DFT results

According to r2SCAN+rVV10, HfP₂Se₆ (Fdd2) has a 11 component of the elastic stiffness tensor in Voigt notation of 18.9 GPa, a 12 component of the elastic stiffness tensor in Voigt notation of 8.3 GPa, a 13 component of the elastic stiffness tensor in Voigt notation of 2.4 GPa, a 22 component of the elastic stiffness tensor in Voigt notation of 19.9 GPa, a 23 component of the elastic stiffness tensor in Voigt notation of 11.3 GPa and a 33 component of the elastic stiffness tensor in Voigt notation of 43.2 GPa.
At the r²SCAN level, Mn₃PdN antiperovskite shows a 11 component of the elastic stiffness tensor in Voigt notation of 243 GPa, a 12 component of the elastic stiffness tensor in Voigt notation of 81.9 GPa and a 44 component of the elastic stiffness tensor in Voigt notation of 73.7 GPa.